{"formula": "Al6 C6 Ca1 Mg2", "sg": "P-31m", "xc": "r²SCAN+D4", "energy of formation [eV/atom]": -0.28}
{"formula": "Mo3 Ta1 Zr1", "sg": "Fmm2", "xc": "PBEsol", "density of states within about 0.4 eV of the Fermi level [states/eV per atom]": 0.802}